{"formula": "Li2MnSiO4", "sg": "Cm", "xc": "r2SCAN+U", "magnetization M [μ_B/atom]": 0.00}
{"formula": "AgAsTeO6", "sg": "R3", "xc": "DFT (r2SCAN)", "magnetization M [μ_B/atom]": 0.00}
{"formula": "RbTlO", "sg": "C2/m", "xc": "hybrid DFT (HSE06)", "magnetization M [μ_B/atom]": 0.00}
{"formula": "CsCuMoSe4", "sg": "I-4", "xc": "r2SCAN+rVV10", "magnetization M [μ_B/atom]": 0.00}
{"formula": "BaMg2As2", "sg": "I4/mmm", "xc": "HSEsol", "magnetization M [μ_B/atom]": 0.00}
{"formula": "Rh2BeGe", "sg": "Fm-3m", "xc": "DFT (r2SCAN)", "magnetization M [μ_B/atom]": 0.00}
{"formula": "CaRuGe", "sg": "P4/nmm", "xc": "DFT (r2SCAN)", "magnetization M [μ_B/atom]": 0.00}
{"formula": "RbVP2S7", "sg": "C2", "xc": "r2SCAN+rVV10", "magnetization M [μ_B/atom]": 0.00}
{"formula": "SrCu3Mn4O12", "sg": "Im-3", "xc": "DFT (PBE)", "magnetization M [μ_B/atom]": 0.45}
{"formula": "Sr2MnRuO6", "sg": "I4/m", "xc": "DFT (r2SCAN)", "remark": "the magnetic order is undecided", "magnetization M [μ_B/atom]": 0.00}
{"formula": "Mo9P", "sg": "P4/m", "xc": "DFT (PBE)", "magnetization M [μ_B/atom]": 0.00}
{"formula": "BaAl2Ge2", "sg": "P-3m1", "xc": "DFT (r2SCAN)", "magnetization M [μ_B/atom]": 0.00}
{"formula": "ScPtGa4", "sg": "Cmcm", "xc": "DFT (r2SCAN)", "magnetization M [μ_B/atom]": 0.00}
{"formula": "AlP2", "sg": "Pa-3", "xc": "DFT (r2SCAN)", "magnetization M [μ_B/atom]": 0.00}
{"formula": "Mo3Si4O8S6", "sg": "P-62m", "xc": "r2SCAN+rVV10", "magnetization M [μ_B/atom]": 0.00}
{"formula": "half-Heusler LiZnP", "xc": "LAK", "magnetization M [μ_B/atom]": 0.00}